Simulation summary

Pb5CdSe3Te3 (P3m1) by PET-MAD-S 1.6 (machine-learned potential) -> elastic constant C44 27.69 GPa, Poisson's ratio (Hill average) 0.336, longitudinal speed of sound in a polycrystal 2.905 km/s, transverse speed of sound in a polycrystal 1.444 km/s, elastic Debye temperature 153.6 K
MgVPd2 (P4/mmm) by PET-OMAD-S (machine-learned potential) -> elastic constant C44 89.23 GPa, Poisson's ratio (Hill average) 0.294, longitudinal speed of sound in a polycrystal 5.286 km/s, transverse speed of sound in a polycrystal 2.853 km/s, elastic Debye temperature 388.5 K
CaZrIr2 (P4/mmm) by MACE-MPA-0 (machine-learned potential) -> elastic constant C44 53.36 GPa, Poisson's ratio (Hill average) 0.325, longitudinal speed of sound in a polycrystal 4.021 km/s, transverse speed of sound in a polycrystal 2.047 km/s, elastic Debye temperature 254.6 K
YInSe2 (R-3m) by SevenNet-l3i5 (machine-learned potential) -> elastic constant C44 6.48 GPa, Poisson's ratio (Hill average) 0.338, longitudinal speed of sound in a polycrystal 2.928 km/s, transverse speed of sound in a polycrystal 1.450 km/s, elastic Debye temperature 156.3 K
CaCuTeF (P4/nmm) by vdW-DF3-opt2 -> elastic constant C44 -0.47 GPa
Li2PbF6 (P-31m) by SevenNet-0 (machine-learned potential) -> elastic constant C44 27.98 GPa, Poisson's ratio (Hill average) 0.252, longitudinal speed of sound in a polycrystal 3.785 km/s, transverse speed of sound in a polycrystal 2.179 km/s, elastic Debye temperature 314.1 K
LiLuNiSn (F-43m) by PBEsol -> elastic constant C44 77.56 GPa, Poisson's ratio (Hill average) 0.215, longitudinal speed of sound in a polycrystal 4.473 km/s, transverse speed of sound in a polycrystal 2.695 km/s, elastic Debye temperature 350.5 K
LaMgGa2Al (I-4m2) by PET-OMat-S (machine-learned potential) -> elastic constant C44 46.40 GPa, Poisson's ratio (Hill average) 0.236, longitudinal speed of sound in a polycrystal 4.744 km/s, transverse speed of sound in a polycrystal 2.787 km/s, elastic Debye temperature 330.0 K
CeNI (P4/nmm) by MACE-MPA-0+D3(BJ) (machine-learned potential) -> elastic constant C44 14.66 GPa, Poisson's ratio (Hill average) 0.203
Ti3Ir2Pd (P4/mmm) by SevenNet-0 (machine-learned potential) -> elastic constant C44 43.30 GPa, Poisson's ratio (Hill average) 0.402, longitudinal speed of sound in a polycrystal 4.555 km/s, transverse speed of sound in a polycrystal 1.847 km/s, elastic Debye temperature 249.7 K
MgZn5S3Te3 (P3m1) by PBEsol -> elastic constant C44 18.17 GPa, Poisson's ratio (Hill average) 0.317, longitudinal speed of sound in a polycrystal 4.272 km/s, transverse speed of sound in a polycrystal 2.211 km/s, elastic Debye temperature 255.2 K
LaPdSb (F-43m) by r2SCAN -> elastic constant C44 28.79 GPa, Poisson's ratio (Hill average) 0.315, longitudinal speed of sound in a polycrystal 4.110 km/s, transverse speed of sound in a polycrystal 2.135 km/s, elastic Debye temperature 238.5 K
BaSrZnAl (R3m) by PET-OMat-S (machine-learned potential) -> elastic constant C44 5.98 GPa, Poisson's ratio (Hill average) 0.359, longitudinal speed of sound in a polycrystal 2.909 km/s, transverse speed of sound in a polycrystal 1.364 km/s, elastic Debye temperature 135.8 K
TiRu5Si4 (P4/mmm) by MACE-MPA-0 (machine-learned potential) -> elastic constant C44 92.39 GPa, Poisson's ratio (Hill average) 0.319, longitudinal speed of sound in a polycrystal 7.169 km/s, transverse speed of sound in a polycrystal 3.696 km/s, elastic Debye temperature 525.2 K
LaSnSbS6 (P312) by MACE-MPA-0 (machine-learned potential) -> elastic constant C44 17.57 GPa, Poisson's ratio (Hill average) 0.386, longitudinal speed of sound in a polycrystal 4.179 km/s, transverse speed of sound in a polycrystal 1.801 km/s, elastic Debye temperature 205.8 K
Gd2Cu2GeSn (P-6m2) by HSE06 -> elastic constant C44 58.85 GPa, largest spin moment on one atom 7.131 μB, Poisson's ratio (Hill average) 0.228, longitudinal speed of sound in a polycrystal 4.306 km/s, transverse speed of sound in a polycrystal 2.557 km/s, elastic Debye temperature 304.4 K
Ca3GeO5 (P-43m) by HSE12 -> elastic constant C44 45.97 GPa, Poisson's ratio (Hill average) 0.360, longitudinal speed of sound in a polycrystal 6.486 km/s, transverse speed of sound in a polycrystal 3.036 km/s, elastic Debye temperature 419.2 K
Cd6S2Se3Te (P3m1) by Stillinger-Weber (force field) -> elastic constant C44 28.89 GPa, Poisson's ratio (Hill average) 0.258, longitudinal speed of sound in a polycrystal 4.126 km/s, transverse speed of sound in a polycrystal 2.356 km/s, elastic Debye temperature 257.8 K
MgRhAl (P-62m) by PET-MAD-S 1.6 (machine-learned potential) -> elastic constant C44 60.26 GPa, Poisson's ratio (Hill average) 0.323, longitudinal speed of sound in a polycrystal 5.540 km/s, transverse speed of sound in a polycrystal 2.833 km/s, elastic Debye temperature 374.0 K
RbPbSbCl6 (P312) by PET-OMat-S (machine-learned potential) -> elastic constant C44 4.59 GPa, Poisson's ratio (Hill average) 0.335, longitudinal speed of sound in a polycrystal 2.319 km/s, transverse speed of sound in a polycrystal 1.155 km/s, elastic Debye temperature 115.6 K
SrGa3Al4 (P4/mmm) by PET-OMat-S (machine-learned potential) -> elastic constant C44 40.07 GPa, Poisson's ratio (Hill average) 0.289, longitudinal speed of sound in a polycrystal 4.806 km/s, transverse speed of sound in a polycrystal 2.620 km/s, elastic Debye temperature 316.3 K
V3Mo2 (R-3m) by PET-OMat-S (machine-learned potential) -> elastic constant C44 68.85 GPa, Poisson's ratio (Hill average) 0.396, longitudinal speed of sound in a polycrystal 5.789 km/s, transverse speed of sound in a polycrystal 2.402 km/s, elastic Debye temperature 333.2 K
MnAl5 (P-62m) by PBEsol -> elastic constant C44 64.63 GPa, Poisson's ratio (Hill average) 0.274, longitudinal speed of sound in a polycrystal 7.450 km/s, transverse speed of sound in a polycrystal 4.158 km/s, elastic Debye temperature 570.2 K
LuPdSi (P6_3/mmc) by N12 -> elastic constant C44 71.89 GPa, Poisson's ratio (Hill average) 0.283, longitudinal speed of sound in a polycrystal 4.742 km/s, transverse speed of sound in a polycrystal 2.608 km/s, elastic Debye temperature 333.2 K
NbNi4 (I4/m) by MACE-MPA-0 (machine-learned potential) -> elastic constant C44 117.7 GPa, Poisson's ratio (Hill average) 0.322, longitudinal speed of sound in a polycrystal 5.994 km/s, transverse speed of sound in a polycrystal 3.074 km/s, elastic Debye temperature 445.1 K
TiNb2Ru3 (P4/mmm) by PET-OMAD-S (machine-learned potential) -> elastic constant C44 72.26 GPa, Poisson's ratio (Hill average) 0.366, longitudinal speed of sound in a polycrystal 5.685 km/s, transverse speed of sound in a polycrystal 2.611 km/s, elastic Debye temperature 355.3 K
V3WSi2C2 (P3m1) by PET-OMat-S (machine-learned potential) -> elastic constant C44 162.5 GPa, Poisson's ratio (Hill average) 0.261, longitudinal speed of sound in a polycrystal 7.056 km/s, transverse speed of sound in a polycrystal 4.011 km/s, elastic Debye temperature 583.5 K
TaW2Ti2 (I4/mmm) by MACE-MPA-0 (machine-learned potential) -> elastic constant C44 33.00 GPa, Poisson's ratio (Hill average) 0.329, longitudinal speed of sound in a polycrystal 3.771 km/s, transverse speed of sound in a polycrystal 1.904 km/s, elastic Debye temperature 248.2 K
SrYNO (P4/mmm) by SevenNet-0 (machine-learned potential) -> elastic constant C44 61.06 GPa, Poisson's ratio (Hill average) 0.240, longitudinal speed of sound in a polycrystal 6.100 km/s, transverse speed of sound in a polycrystal 3.568 km/s, elastic Debye temperature 468.3 K
ZrCdIn2 (P4/mmm) by MACE-MPA-0 (machine-learned potential) -> elastic constant C44 51.37 GPa, Poisson's ratio (Hill average) 0.281, longitudinal speed of sound in a polycrystal 4.057 km/s, transverse speed of sound in a polycrystal 2.238 km/s, elastic Debye temperature 264.8 K
CaIn2TiO6 (R3) by MACE-MPA-0+D3(BJ) (machine-learned potential) -> elastic constant C44 52.74 GPa, Poisson's ratio (Hill average) 0.330, longitudinal speed of sound in a polycrystal 6.376 km/s, transverse speed of sound in a polycrystal 3.209 km/s, elastic Debye temperature 460.1 K
Ba2ZrS2Te2 (I4/mmm) by PBEsol -> elastic constant C44 12.17 GPa, Poisson's ratio (Hill average) 0.292, longitudinal speed of sound in a polycrystal 3.933 km/s, transverse speed of sound in a polycrystal 2.132 km/s, elastic Debye temperature 226.7 K